DFT results

formula & space group & method & remark & result \\
\hline
Mg$_5$CdPt$_4$Au$_2$ & I4/mmm, no. 139 & r2SCAN & without LO-TO splitting & ω$_{max}$(Γ) 315 cm-1 \\
CdHgZn$_2$Te$_4$ & Cm, no. 8 & PBEsol & - & conduction-band effective mass 0.04 m0 \\
AuCuIn$_4$ & I422, no. 97 & r2SCAN & - & ρ$_{ph}$(300 K) in the ab plane 11.90 μΩ·cm; ρ$_{ph}$(300 K) along c 10.40 μΩ·cm; electron-phonon coupling strength λ 0.623; mean free path l$_e$ of conduction electrons at 300 K 9.076 nm \\
Ta$_5$W & Cmmm, no. 65 & HSE06 & without LO-TO splitting & ω$_{max}$(Γ) 179 cm-1 \\
Ag$_2$Ni$_2$AsP & P4mm, no. 99 & HSE06 & - & density of states within about 0.2 eV of the Fermi energy 0.527 states/eV per atom \\
IrCu$_3$ & I4/mmm, no. 139 & PBEsol & without LO-TO splitting & ω$_{max}$(Γ) 246 cm-1 \\
FrLiCuPo2 & I-4m2 & r2SCAN & - & min. optical phonon freq. at Γ (imag. as negative) 44.03 cm-1 \\
TiMo$_2$Si$_2$C$_5$ & R3m, no. 160 & PBEsol & - & second-order elastic constant C$_{33}$ 398.6 GPa; second-order elastic constant C$_{44}$ 40.93 GPa; Poisson's ratio (Voigt–Reuss–Hill average) 0.355; longitudinal sound velocity v$_l$ (polycrystalline) 7.786 km/s; transverse elastic wave velocity in the polycrystal 3.688 km/s; Θ$_D$ (elastic) 545.0 K \\